Relaxed structures from a DFT study of an ordered monolayer of the silanetriol C4H12O3Si (O-H* + R-Si(OH)3 → O-Si(OH)2R* + H2O, R = butyl) on hydroxylated α-Al2O3(1-102), with 4.1 terminal OH and 4.1 bridging OH per nm²; 4.11 molecules per nm², 1 per cell

They can include metastable forms, forms that only their symmetry keeps from distorting, and reference structures, such as a clean host or a free molecule. Many lattices were held, and may come from another functional. Learned potentials proposed many of the starting structures, and made any amorphous part.

A slab (12 Al, 4 C, 14 H, 22 O and 1 Si atoms), relaxed in rev-vdW-DF2 with the first 13 atoms held:
53
Lattice="4.1846 -2.2544 0 2.4292 4.5089 0 0 0 42" pbc="T T F"
H 5.125 2.852 1
O 5 2.261 1.743
H 2.016 3.564 2.363
O 2.405 2.909 3.026
O 1.938 0.255 3.115
Al 4.296 2.907 3.254
Al 1.013 1.689 3.575
O 3.639 -1.358 4.113
O 4.387 1.123 4.067
Al 2.868 0.289 4.807
Al 2.01 3.721 4.877
O 1.82 1.793 5.235
O 3.807 3.576 5.219
O 3.477 -0.103 6.555
O 5.492 1.715 6.576
Al 5.289 -0.2 6.945
Al 4.404 3.18 6.918
O 1.23 0.345 7.652
O 2.913 2.345 7.665
Al 3.039 0.638 8.374
Al 2.165 4.016 8.386
O 2.834 -1.283 8.721
O 4.851 0.534 8.753
O 2.346 0.889 10.1
O 2.756 3.615 10.087
Al 2.138 -1.014 10.409
Al 1.277 2.365 10.49
O 3.937 -0.714 11.224
O 4.69 1.815 11.209
Al 3.182 0.978 11.894
Al 6.43 2.037 11.989
O 2.167 2.438 12.226
O 1.68 -0.226 12.276
H 1.976 -0.905 12.938
O 3.837 0.746 13.679
O 5.798 2.621 13.654
H 4.572 1.414 13.868
H 1.911 1.828 14.018
Si 4 -0.708 14.609
O 1.438 1.52 14.837
H 3.595 3.264 15.81
C 3.199 -0.592 16.278
H 2.958 0.474 16.42
H 4.622 2.005 16.513
C 4.377 3.082 16.572
H 3.986 -0.836 17.015
H 1.828 2.592 17.572
H 1.113 -0.032 17.983
C 3.812 3.406 17.96
C 2.603 2.562 18.356
H 2.886 1.508 18.504
H 4.616 3.284 18.711
H 2.152 2.921 19.295

A slab (12 Al, 4 C, 14 H, 22 O and 1 Si atoms), relaxed in rev-vdW-DF2 with the first 13 atoms held:
53
Lattice="4.1846 -2.2544 0 2.4292 4.5089 0 0 0 42" pbc="T T F"
H 5.125 2.852 1
O 5 2.261 1.743
H 2.016 3.564 2.363
O 2.405 2.909 3.026
O 1.938 0.255 3.115
Al 4.296 2.907 3.254
Al 1.013 1.689 3.575
O 3.639 -1.358 4.113
O 4.387 1.123 4.067
Al 2.868 0.289 4.807
Al 2.01 3.721 4.877
O 1.82 1.793 5.235
O 3.807 3.576 5.219
O 3.477 -0.103 6.554
O 5.492 1.715 6.576
Al 5.288 -0.201 6.945
Al 4.404 3.181 6.918
O 1.23 0.344 7.649
O 2.913 2.345 7.665
Al 3.038 0.638 8.375
Al 2.165 4.017 8.384
O 2.835 -1.282 8.722
O 4.851 0.531 8.752
O 2.342 0.886 10.099
O 2.755 3.625 10.084
Al 2.136 -1.012 10.409
Al 1.274 2.364 10.49
O 3.931 -0.711 11.249
O 4.682 1.811 11.19
Al 3.182 0.989 11.902
Al 6.43 2.036 11.976
O 2.164 2.438 12.202
O 1.677 -0.222 12.294
H 1.975 -0.912 12.944
O 5.75 2.538 13.638
O 3.792 0.712 13.746
H 3.72 -0.284 13.918
H 2.138 1.889 14.241
Si 5.095 1.426 14.653
O 1.821 2.373 15.036
H 4.078 3.198 15.958
C 4.625 2.279 16.233
H 5.597 2.619 16.65
H 2.928 1.077 16.869
H 4.958 -0.351 17.295
C 3.843 1.507 17.311
C 4.637 0.413 18.023
H 3.491 2.231 18.069
H 5.567 0.848 18.433
H 2.898 -0.677 18.771
C 3.836 -0.238 19.151
H 4.409 -1.042 19.641
H 3.565 0.501 19.923

A slab (12 Al, 4 C, 14 H, 22 O and 1 Si atoms), relaxed in rev-vdW-DF2 with the first 13 atoms held:
53
Lattice="4.1846 -2.2544 0 2.4292 4.5089 0 0 0 42" pbc="T T F"
H 5.125 2.852 1
O 5 2.261 1.743
H 2.016 3.564 2.363
O 2.405 2.909 3.026
O 1.938 0.255 3.115
Al 4.296 2.907 3.254
Al 1.013 1.689 3.575
O 3.639 -1.358 4.113
O 4.387 1.123 4.067
Al 2.868 0.289 4.807
Al 2.01 3.721 4.877
O 1.82 1.793 5.235
O 3.807 3.576 5.219
O 3.474 -0.103 6.556
O 5.494 1.718 6.574
Al 5.286 -0.198 6.94
Al 4.406 3.179 6.919
O 1.228 0.344 7.653
O 2.913 2.348 7.67
Al 3.03 0.637 8.383
Al 2.169 4.019 8.388
O 2.839 -1.286 8.734
O 4.851 0.535 8.728
O 2.34 0.883 10.097
O 2.75 3.593 10.119
Al 2.146 -1.008 10.442
Al 1.271 2.354 10.424
O 3.965 -0.7 11.212
O 4.696 1.799 11.186
Al 3.274 0.904 12.036
Al 6.458 2.104 11.96
O 2.127 2.384 12.209
O 1.706 -0.236 12.264
H 1.502 2.261 12.966
H 1.742 -0.66 13.187
O 6.082 2.375 13.639
O 3.862 0.899 13.722
Si 4.853 1.898 14.574
O 4.063 3.364 14.853
H 2.272 -0.432 15.07
H 1.725 2.449 15.971
C 5.313 1.1 16.194
H 0.352 0.189 16.599
H 4.391 0.743 16.693
C 6.1 2.02 17.138
H 3.038 -1.63 17.435
H 3.022 2.69 18.095
C 2.413 3.564 18.398
H 1.69 0.358 18.779
H 5.732 0.901 18.952
C 0.805 -0.033 19.308
H 4.394 -1.42 19.638
H 1.157 -0.563 20.207
